Calculated properties

- ordered W0.5Mo0.5 in Cmmm, single uranium impurity atom: r2SCAN meta-GGA U solution energy E_sol 1.46 eV, enthalpy of solution of U at saturation 1.46 eV, ΔV per U atom 3.5 Å3, U–vacancy binding energy 0.84 eV